Calculated properties

| Compound | Space group | Case | Theory | N(E) within ~0.4 eV of E_F [states/eV per atom] |
|---|---|---|---|---|
| Cu5SnAs | P4/mmm, no. 123 | Ge_As, on 1 of 4 sublattice sites | HSE06 | 0.228 |